First-principles data

Ti3N4 (Pnma); PET-OMat-S (machine-learned potential); formation enthalpy -1.4 eV/atom